1. Ac₅SbSe₄ (C2/m, No. 12): r²SCAN+rVV10 energy of formation -2.04 eV per atom